First-principles data

At the HSE06 hybrid DFT level, S substituting for Sb (site 5 of 6) in In3Ga2AlSb6 in Pmm2 (1 in 12) shows a calculated widest gap near the Fermi level of 0.325 eV and a calculated gap between filled and empty levels of 0.000 eV.
At the r2SCAN-L level, the (10-11) surface plane of Ni2PtGe4 in R-3m (film thickness 9.8 Å) (remark: doubtful: it includes the strain energy of another functional's geometry) shows a surface energy of 0.9 J/m2.
According to MACE-MPA-0 (machine-learned potential), a neutral Ba vacancy (site 1 of 2) in Ba3InSb2O9 in P-3m1 (45-atom cell, from the pure elements) has a defect formation energy of 4.8 eV.
At the HSE06 hybrid DFT level, a (100)-oriented film of Ga3Ta5 (thickness t ≈ 10 Å) shows a calculated band gap of 0.0 eV.
According to HSE06 hybrid DFT, Mg3HfAu4 in P4/mmm has a density of states within about 0.4 eV of the Fermi level of 0.381 states/eV per atom.
According to DFT (PBEsol), neutral antisite Ti on the Ta sublattice in MoTa2Ti6 in P-3 (supercell size: 27 atoms) has a density of states within about 0.4 eV of the Fermi level of 1.177 states/eV per atom.
Experiment gives undoped CuInS2 (chalcopyrite, I-42d) a band gap of 1.54 eV (298 K). At the B3LYP level, P at the In position in CuAu-ordered copper indium sulfide (on 1 of 8 sublattice sites) shows a calculated widest gap near the Fermi level of 1.534 eV and a calculated gap between filled and empty levels of 1.534 eV.
According to r2SCAN+D4, a neutral In self-interstitial in Ga7InTe2Se6 in P3m1 (48 atoms per supercell, pure elements as reference) has a defect formation energy of 1.6 eV.
At the r2SCAN meta-GGA level, Ag at the Pb position (8-fold site) in orthorhombic lead zirconate (on 1 of 8 sublattice sites) shows a lattice constant a of 5.851 Å, a lattice constant b of 11.69 Å, a lattice constant c of 8.235 Å, a mean distance from the doped site to its 8 nearest neighbours of 2.846 Å and a change in volume per atom of -2.108 %.
According to vdW-DF3-opt2, the (11-20) surface plane of CaGeO3 (calcium metagermanate) in R-3 (film thickness 7.7 Å) has an electron affinity of 3.6 eV.
At the r2SCAN meta-GGA level, Ni31Si12 in P321 shows a density of states within about 0.4 eV of the Fermi level of 0.662 states/eV per atom.
According to r2SCAN meta-GGA, S at the P position in B1 indium phosphide (on 1 of 16 sublattice sites) has a substitution energy of -1.6 eV.
According to SOGGA, the (110) surface plane of Ag3AuY2 in P4mm (film thickness 10.4 Å) has a calculated band gap of 0.0 eV.
According to DFT-LDA, Fe at the Ru position in Al6Ru in Cmcm (on 1 of 4 sublattice sites) (remark: doubtful: it includes the strain energy of another functional's geometry) has a substitution energy of 0.6 eV.
According to PBEsol+SOC, the (111) surface plane of Cs2OsCl6 (caesium hexachloroosmate) in Fm-3m (film thickness 11.7 Å) has a largest spin moment on one atom of 1.079 μB and a largest orbital moment on one atom, in size of 0.371 μB.
According to r2SCAN+SOC, Hg at the Ga position (next to 5 Ga, 1 Sn and 6 Ti) in SnGa5Ti4 in P4/m (on 1 of 15 sublattice sites) (remark: doubtful: it includes the strain energy of another functional's geometry) has a substitution energy of 0.8 eV.
According to DFT (PBEsol), Cu3Au-type InPt3 has a density of states within about 0.4 eV of the Fermi level of 0.695 states/eV per atom.
At the HSE06 hybrid DFT level, the (10-10) surface plane of GaFe3Ta2 in P6_3/mmc (film thickness 8.3 Å) shows a calculated band gap of 0.0 eV.
According to r2SCAN meta-GGA, Hg at the Ga position in B2 GaCo (on 1 of 16 sublattice sites) has a density of states within about 0.4 eV of the Fermi level of 0.557 states/eV per atom.
At the DFT (PBEsol) level, Bi at the Sb position in TiHfSb in P4/nmm (on 1 of 8 sublattice sites) shows a density of states within about 0.4 eV of the Fermi level of 0.651 states/eV per atom.
According to r2SCAN meta-GGA, Sr at the K position in CdK2O2 in Pbcn (on 1 of 16 sublattice sites) has a substitution energy of -1.2 eV.
According to r2SCAN meta-GGA, the (10-10) surface plane of Fe6Ge2P in P-62m (film thickness 10.9 Å) has a work function of 4.6 eV.
At the DFT (PBEsol) level, ZnIr2Fe in P4/mmm shows a density of states within about 0.4 eV of the Fermi level of 0.912 states/eV per atom and a largest spin moment on one atom of 2.172 μB.
According to MACE-MPA-0 (machine-learned potential), Cu2Ag3Co in C2/m has a volume of 15 Å³/atom.
At the HSE06 hybrid DFT level, In3Se2 in Fdd2 shows a calculated band gap of 0.0 eV.
At the DFT-LDA level, Zr at the Ti position (site 2 of 4) in Ti7C3N4 in R-3m (4.76% Zr substitution) shows a density of states within about 0.4 eV of the Fermi level of 0.331 states/eV per atom.
At the r2SCANh level, As at the O position (site 3 of 3) in MoInO4F in C2/m (on 1 of 16 sublattice sites) shows a calculated widest gap near the Fermi level of 2.128 eV, a calculated gap between filled and empty levels of 2.128 eV, a net spin moment of the cell of 1 μB and a largest spin moment on one atom of 0.377 μB.
At the HSE06 hybrid DFT level, the (001) surface plane of In4Ni3 in C2/m (film thickness 4.9 Å) (remark: doubtful: it includes the strain energy of another functional's geometry) shows a surface energy of 1.0 J/m2.
At the HSE06 hybrid DFT level, neutral antisite Sn on the Ni sublattice in SnNi2Y5 in Fmmm (32 atoms per supercell, pure elements as reference) (remark: doubtful: it includes the strain energy of another functional's geometry) shows a defect formation energy of -1.1 eV.
According to r2SCAN meta-GGA, the (11-20) surface plane of NiCo2Ir in P-6m2 (film thickness 6.5 Å) has a work function of 4.5 eV.
According to DFT (PBEsol), the (11-20) surface plane of SnInAu2 in R3m (film thickness 5.9 Å) has a surface energy of 0.7 J/m2.
At the mBEEF level, the (010) surface plane of Sn2La5Ge in Pbam (film thickness 19.0 Å) (remark: doubtful: it includes the strain energy of another functional's geometry) shows a surface energy of 0.8 J/m2.